* delafossite InCuO2 [R-3m, No. 166], Zn_In defect, 1 in 7: r2SCAN total magnetization of the cell 1 Bohr magnetons, maximum local spin moment 0.138 Bohr magnetons
* CoNaK2N6O12 [Fm-3, No. 202], Co_N (q = 0) defect, 44-atom cell: PBEsol total magnetization of the cell 2 Bohr magnetons, maximum local spin moment 1.284 Bohr magnetons
* EuKSiS4 [P2_1/m, No. 11], Al_Si defect, 1 in 4: HSE06 (remark: doubtful) total magnetization of the cell 26.5 Bohr magnetons
* Sc2KRbS4 [P-6m2, No. 187], Vac_S (q = 0) defect (site 1 of 2), 32-atom cell: mBEEF total magnetization of the cell 0.000 Bohr magnetons, maximum local spin moment 0.000 Bohr magnetons